Calculated properties

DFT-LDA run on monoclinic (P21/c) ZrO2 where La and Gd occupy 3.12% and 3.12% of the cation sites and compensating vacancies occupy 1.56% of the O sites, 0 GPa, Zr30LaGdO63 quasirandom supercell, single configuration (remark: not checked against measurements) finished: one third of the trace of the optical dielectric tensor = 5.25
r2SCAN meta-GGA run on amorphous In-Ga-Zn oxide (In:Ga:Zn = 3:1:1), In atom (bonded to 5 O; 3.98 Å from the defect) at an O vacancy holding two H (charge +2; as one H on metal and a hydroxyl; the missing O was bonded to 3 In; nearest metals In at 1.8 Å, In at 2.5 Å, In at 2.7 Å, Zn at 3.3 Å and In at 3.5 Å) (remark: such values missed their lab check, which had only other elements; a learned potential made the glass) finished: quadrupole coupling constant C_Q of ¹¹⁵In = -226 MHz, η (EFG) = 0.33
r2SCAN+rVV10 on r2SCAN geometries run on interstitial Zn in amorphous Al2O3, charge q = +1, EF − E_VBM = Eg/2, mean of the per-cell minimum-energy sites (remark: not checked against measurements; a learned potential made the glass) finished: formation energy in the Zn-rich limit (bulk Zn reference) = 1.45 eV, solution energy relative to a free Zn atom = -0.23 eV
DFT-LDA run on magnesium and tantalum co-doped zinc blende AlN, 16.7 at.% Mg and 8.33 at.% Ta on the cation sublattice, 0 GPa, Al36Mg8Ta4N48 quasirandom supercell, single configuration (remark: not checked against measurements) finished: energy relative to the wurtzite phase = 115.1 meV per formula unit
r2SCAN meta-GGA run on a-In–Ga–Zn–O with cation ratio In:Ga:Zn = 2:1:2, O atom (bonded to 2 In and 2 Zn; 3.26 Å from the defect) at an O vacancy holding one H (charge -1; as H on metal; the missing O was bonded to 3 In; nearest metals In at 2.1 Å, In at 2.1 Å, In at 2.2 Å, Ga at 3.3 Å and In at 3.3 Å) (remark: not checked against measurements; a learned potential made the glass; metals trap two of the electrons, and in HSE06 such forms are almost never as stable as charge +1; without the cell's charged background, about 0.2 eV higher per unit of positive charge; with the core hole its sign may differ) finished: initial-state ΔBE(O 1s) vs. the O mean in the defect-free film = -0.46 eV, defect-induced initial-state shift in the O 1s binding energy of the same atom = -0.11 eV
harmonic transition-state theory on rev-vdW-DF2 run on the reaction Ru(cymene)(chd)* → Ru(cyclo[C(C(CH3)2)CHCHC(CH3)CHCH])(chd)* + H* on Ru(0001), chd: 1,3-cyclohexadiene, cymene: p-cymene (remark: this method missed its lab check on barriers) finished: log₁₀ of the forward rate constant kf (s⁻¹) at 200 °C = 11.4, log₁₀ of the forward rate constant kf (s⁻¹) at 300 °C = 11.7, log₁₀ of the forward rate constant kf (s⁻¹) at 400 °C = 11.9, log10 of the fraction of gas-phase collisions with the surface that lead to reaction at 300 °C = 0.0
r2SCAN-D4//ωB97X-D3(BJ) run on gas-phase silyl group transfer between CuCl and SiH2Cl2 producing Cu(SiHCl2) and HCl (remark: not checked against measurements; the saddle lies below the separated products) finished: activation enthalpy at 298 K relative to the separated reactants on the singlet surface = 23.5 kJ/mol
r2SCAN+rVV10 run on β-Si3N4(0001) with 6.0 NH2 and 6.0 NH per nm², band of the antisymmetric N-H stretch of weakly hydrogen-bonded NH2 bonded to Si (the higher in wavenumber of 2 such; one mode per cell) at the reacting site after the step Mo(CO)6 → Mo(CO)5* + CO, 1.5 nm² cell (remark: such values missed their lab check in r2SCAN+rVV10; the product may have lower forms; rough for a hydrogen-bonded group) finished: anharmonic frequency (Morse estimate) = 3480 1/cm